| Formula | Symmetry | experimental value | Functional | Remark | Heat of formation [eV atom⁻¹] |
|---|---|---|---|---|---|
| Li4BaBiSb | P2/m | - | DFT-PBEsol | - | -0.75 |
| Ca2BiAs | P4/mmm | - | WC | doubtful: it includes the strain energy of another functional's geometry | -0.89 |
| CrMoPt6 | P-6m2 | - | MACE-MPA-0 (machine-learned potential) | - | -0.22 |
| Zr2Pt2S3Se5 | Pm | - | DFT-HSE06 | doubtful: it includes the strain energy of another functional's geometry | -1.01 |
| K2MnH6 | Fm-3m | - | DFT-r2SCAN | - | -0.24 |
| Fe3Co2PtNi6 | P3m1 | - | optB88-vdW | doubtful: it includes the strain energy of another functional's geometry | 0.04 |
| PtAgF6 | P-31c | - | DFT (LDA) | doubtful: it includes the strain energy of another functional's geometry | -1.43 |
| Y5SiSe4 | I4/m | - | DFT-HSE06 | doubtful: it includes the strain energy of another functional's geometry | -1.86 |
| RbCaF3 | P4/mbm | - | DFT-PBEsol | - | -3.46 |
| TiNi3 | P63/mmc | TiNi3 (hexagonal, P63/mmc): formation enthalpy = -33.5 kcal/mol (298 K) | DFT-r2SCAN | doubtful: it includes the strain energy of another functional's geometry | -0.45 |
| BaHfS3 | Cmcm | - | DFT (LDA) | doubtful: it includes the strain energy of another functional's geometry | -1.91 |
| CaZnIn | P-62m | - | r2SCAN+rVV10 | - | -0.34 |
| Nb2Mn3Ge | P63/mmc | - | DFT (LDA) | doubtful: it includes the strain energy of another functional's geometry | -0.24 |
| CdZnGeO4 | Cm | - | DFT-PBEsol | - | -1.42 |
| Y5Ga3Ge | Cm | - | DFT-r2SCAN | - | -0.76 |
| Y4Zn4AlPb | P4/m | - | r2SCAN+SOC | doubtful: it includes the strain energy of another functional's geometry | -0.50 |
| Pd6AuSn | P-6m2 | - | DFT (LDA) | doubtful: it includes the strain energy of another functional's geometry | -0.24 |
| Fe3Al2B2 | Cmmm | - | DFT-r2SCAN | - | -0.26 |
| Cu4I3Cl | P-43m | - | DFT (LDA) | - | -0.32 |
| InSn2Se4 | I-42d | - | MS-B86bl | doubtful: it includes the strain energy of another functional's geometry | -0.34 |
| Rb2InBiBr5Cl | P1 | - | DFT-PBEsol | - | -1.30 |
| Sc6TeO12 | R-3 | - | DFT-PBEsol | - | -3.15 |
| RbCdInI4Br2 | C2 | - | DFT (LDA) | doubtful: it relaxed to a cell whose proportions differ from the given one's by over 8% | -1.34 |
| Ba3AlGaGeSi | Cc | - | DFT-r2SCAN | - | -0.58 |
| PtTa2Se6 | C2/m | - | SevenNet-0 (machine-learned potential) | doubtful: it includes the strain energy of another functional's geometry | -0.70 |
| TiTa5W6 | Immm | - | MACE-MPA-0 (machine-learned potential) | - | -0.08 |
| ScZrTi2P2 | I4mm | - | DFT-r2SCAN | - | -1.27 |
| HfZr3C2 | P-3m1 | - | DFT-r2SCAN | - | -0.75 |
| Ga3Al5P5As3 | Cm | - | DFT-HSE06 | - | -0.61 |
| Y2SnN | P63/mmc | - | DFT-r2SCAN | - | -1.32 |
| TiCuAu8 | C2/m | - | DFT-r2SCAN | - | -0.15 |
| K3GaH6 | Fm-3m | - | PBEsol+D3(BJ) | - | -0.16 |